First-principles data

PBEsol0 gives Au4Mg2SeS7 (space group P1) a mixing energy relative to MgAu2Se4 and MgAu2S4 in the I41/a structure of 2.749 meV/atom.
DFT (LDA) predicts that Au4Mg2Se5S3 (space group P1) (remark: doubtful: it includes the strain energy of another functional's geometry) has a mixing energy relative to MgAu2Se4 and MgAu2S4 in the I41/a structure of 4.344 meV/atom.